Simulation summary

TbMnSb2 in P4/nmm was studied in DFT-PBEsol, where its E_f equals -0.56 eV/atom.
Ag2TlNbO4 in No. 121 was studied in DFT-HSE06, where its E_f equals -1.39 eV/atom.
Within SOGGA, Cr2MoCo5 in No. 65 is found to have an E_f of 0.06 eV/atom.
Within DFT-r2SCAN, Mo3Au in No. 223 is found to have an E_f of 0.17 eV/atom.
Within DFT-PBEsol, FeAg3C6N6 in No. 162 is found to have an E_f of 0.44 eV/atom.
Within DFT-r2SCAN, Ir4HgAl3 in No. 123 is found to have an E_f of -0.56 eV/atom.
Within DFT-PBEsol, Ag4PtCu3 in No. 12 is found to have an E_f of 0.07 eV/atom.
Within DFT-PBEsol, half-Heusler UPtSn is found to have an E_f of -0.39 eV/atom.
Within DFT-HSE06, H8Co3P2O12 in No. 14 is found to have an E_f of -1.60 eV/atom.
C10H10Cl4N2Pt in No. 12 was studied in PET-MAD-S 1.6+D3(BJ) (machine-learned potential), where its E_f equals -0.24 eV/atom.
Within MACE-MPA-0 (machine-learned potential), CsAu2P in No. 141 is found to have an E_f of -0.45 eV/atom.
Within DFT-PBEsol, Ni8Li in I4/mmm is found to have an E_f of 0.03 eV/atom.
Within DFT-HSE06, Ba2Mo2CO5 in P4/mmm is found to have an E_f of -1.88 eV/atom.
Mg2Sn2SbPAs2 in P1 was studied in DFT-r2SCAN, where its E_f equals -0.34 eV/atom.
Within DFT-PBEsol, Ga2B4N3P3 in No. 156 is found to have an E_f of -0.29 eV/atom.
Au5NiBi in No. 123 was studied in DFT-r2SCAN, where its E_f equals 0.12 eV/atom.
Ag2ZnGeSe2Te2 in No. 1 was studied in PET-MAD-S 1.6 (machine-learned potential), where its E_f equals -0.22 eV/atom.
Within PET-OMat-S (machine-learned potential), VFe3 in No. 223 is found to have an E_f of -0.06 eV/atom.
Within DFT (LDA), KGeO2H in Cmcm (remark: doubtful: it includes the strain energy of another functional's geometry) is found to have an E_f of -1.13 eV/atom.
Mg3HfTi2Ni6 in No. 65 was studied in DFT-HSE06 (remark: doubtful: it includes the strain energy of another functional's geometry), where its E_f equals -0.31 eV/atom.
YScTl2Se4 in No. 1 was studied in PET-MAD-S 1.6 (machine-learned potential), where its E_f equals -1.56 eV/atom.
Ga3B3N4As2 in No. 38 was studied in rev-vdW-DF2, where its E_f equals 0.01 eV/atom.
Within DFT-r2SCAN, Re4CrSi3 in I4/mcm is found to have an E_f of -0.15 eV/atom.
Hf5S6Te4 in P3m1 was studied in rev-vdW-DF2, where its E_f equals -1.35 eV/atom.
Within RPA@PBEsol, TaCo in Pm-3m (remark: not the ground state; doubtful: it includes the strain energy of another functional's geometry) is found to have an E_f of -0.10 eV/atom.
Within WC, TaFe6Ga in P4/mmm (remark: doubtful: it includes the strain energy of another functional's geometry) is found to have an E_f of -0.09 eV/atom.
Mg3ZnTi2Si2O12 in No. 1 was studied in SevenNet-l3i5+D3(BJ) (machine-learned potential), where its E_f equals -2.74 eV/atom.
CrCo3 in No. 194 was studied in DFT-PBEsol, where its E_f equals -0.03 eV/atom.
Within RPA@PBEsol, Ir4N in No. 221 (remark: doubtful: it includes the strain energy of another functional's geometry) is found to have an E_f of 0.89 eV/atom.
CoPdZrSi2 in No. 22 was studied in PET-OMat-S (machine-learned potential), where its E_f equals -0.77 eV/atom.
Pb3Cd5S8 in No. 156 was studied in DFT-PBEsol, where its E_f equals -0.49 eV/atom.
Within DFT-PBEsol, HfWZr2Si4 in No. 25 is found to have an E_f of -0.42 eV/atom.